Q: What does LDA give for rhombohedral AuRuC2O6 (space group No. 148)?
A: The electronic density of states near the Fermi level (within about 0.2 eV) is 0.527 states/eV per atom and the spin polarization around the Fermi energy is -61.42 %.

Q: What does GGA-PBE give for monoclinic Ga2AsSb (space group No. 8)?
A: The electronic density of states near the Fermi level (within about 0.2 eV) is 0.336 states/eV per atom.

Q: What does LDA give for tetragonal TiAlN2 (space group No. 115) (cell parameters taken from GaAlN2)?
A: The electronic density of states near the Fermi level (within about 0.2 eV) is 0.540 states/eV per atom and the Fermi velocity averaged over the Fermi surface is 3.187 10⁵ m/s.

Task: estimate the PW91 result for tetragonal WMo3 (space group No. 123).
Answer: electronic density of states near the Fermi level (within about 0.2 eV) 0.544 states/eV per atom